DFT results

PBEsol on r²SCAN geometries gives C on O's site (1.3 Å outside the electrode's outer plane; nearest its centre are C at 0.0 Å, Pt at 2.0 Å and Pt at 2.0 Å) in a stack of monoclinic HfO2(010) between Pt(111) electrodes (remark: atoms' shifts narrowly missed their lab check; one small model of the interface; atoms move off their sites) an initial-state Pt 4f XPS shift produced by the defect at a single atomic site 3.7 Å from its center of -0.01 eV, an initial-state O 1s XPS shift produced by the defect at a single atomic site 3.7 Å from its center of 0.30 eV, an initial-state O 1s XPS shift produced by the defect at a single atomic site 3.8 Å from its center of 0.03 eV and an initial-state Pt 4f XPS shift produced by the defect at a single atomic site 3.9 Å from its center of -0.07 eV.